Calculations on trigonal Ca2TeF2 (P-3m1, trigonal) (-1% biaxial strain parallel to (11-20)) with DFT-HSE06 yield a strain perpendicular to the (11-20) plane of 1.047 %.

With DFT-r2SCAN, we obtain for orthorhombic ordered Co2Si0.5Ge0.5 (Pmn2_1, orthorhombic) a volume of 10.9 Å^3/atom.

Calculations on monoclinic Mo4W5 (C2/m, monoclinic) (-2% biaxial strain parallel to (001)) with PET-MAD-S 1.6 (machine-learned potential) yield a volume of 15.5 Å^3/atom.

With r²SCAN+rVV10, we obtain for TaIr5 (C2/m) a density of states within about 0.2 eV of the Fermi energy of 0.803 states/eV per atom.